compound, space group, theory, remark, result
LaPtSb, P63/mmc, r2SCAN+rVV10, -, absorption cross section per unit volume of a small sphere in water from 400 to 700 nm 14 μm²/μm³; absorption cross section per unit volume of a small sphere in water from 700 to 1350 nm 3.7 μm²/μm³
BaDy2PdO5, P4/mbm, r2SCAN shifted to the HSE06 gap, 4f levels left out, "photon energy hν at the 1 per micron onset of direct absorption 4.09 eV; calculated offset of the absorption onset above the band gap 0.20 eV; photon energy hν at the 10 per micron onset of direct absorption 4.35 eV; α_direct at λ = 589 nm 0.00 per μm; ideal solar cell efficiency η (thickness L = 0.5 μm, direct absorption) 0.0 %"
V2MoCr, F-43m, r2SCAN meta-GGA, -, avg. Bader vol. (V) 11.2 Å³; avg. Bader vol. (Mo) 17.7 Å³; avg. Bader vol. (Cr) 12.9 Å³
As2S5, C2/c, r2SCAN+rVV10, -, bulk elastic modulus 16 GPa